Relaxed structures from a DFT study of the gas-phase protolysis RhF6 + PH3 → Rh(PH2)F5 + HF

They can include metastable forms and fragments. Learned potentials proposed many of the starting structures.

A free molecule (5 F, 2 H, 1 P and 1 Rh atoms, quartet), relaxed in ωB97X-D3(BJ):
9
pbc="F F F"
Rh -0.481 0.272 -0.55
F 0.794 -0.183 -1.832
F -1.583 -1.043 -1.134
F 0.838 1.266 0.351
F -1.094 1.672 -1.622
F -1.691 0.736 0.791
P 0.641 -1.078 0.986
H 2.024 -1.098 0.724
H 0.552 -0.545 2.285

The reactants' complex (6 F, 3 H, 1 P and 1 Rh atoms, quartet), relaxed in ωB97X-D3(BJ):
11
pbc="F F F"
Rh -0.64 0.367 -0.997
F -2.22 0.368 -1.895
F -0.814 2.083 -0.448
F -1.489 -0.194 0.597
F -0.308 -1.389 -1.361
F 1.08 0.328 0.005
F 0.235 0.886 -2.532
P 1.022 -0.692 1.796
H 0.468 -1.683 0.982
H 2.4 -0.49 1.678
H 0.265 0.416 2.174
